InGaAl4As6 (P3m1), neutral Al vacancy (site 4 of 4), 48-atom cell, from the pure elements
functional: r²SCAN
remark: doubtful
E_f: 4.0 eV

Cr3V13 (Amm2), neutral vanadium on the Cr site (next to 1 Cr and 7 V), 32-atom host supercell, Cr-rich regime
functional: PBEsol
E_f: 0.2 eV

Pt9MnSc2 (P4/mmm), neutral Mn_Sc center, 24-atom supercell, referenced to the pure elements
functional: r²SCAN
remark: doubtful: it includes the strain energy of another functional's geometry
E_f: 2.4 eV

GaCuMg4 (C2/c), neutral Ga_Mg center (12-fold site), 24-atom supercell, referenced to the pure elements
functional: r²SCAN
E_f: -0.1 eV

ordered HfPdCuIn0.5Ga0.5 (P-4m2), neutral N_i center, 32-atom supercell, referenced to the pure elements
functional: r2SCAN+D3(BJ)-ATM
remark: doubtful: it includes the strain energy of another functional's geometry
E_f: -0.4 eV

PdPtRhNb (I-4m2), neutral Rh_Nb center, 32-atom supercell, referenced to the pure elements
functional: AM05
remark: doubtful: it includes the strain energy of another functional's geometry
E_f: 2.2 eV

In5GaP5As (P3m1), neutral In vacancy (site 3 of 5), 48-atom cell, from the pure elements
functional: MACE-MPA-0 (machine-learned potential)
E_f: 2.5 eV

ZnK2Cs2Sb2 (R-3m), neutral Sb_Zn center, 28-atom supercell, referenced to the pure elements
functional: PBEsol
E_f: 0.5 eV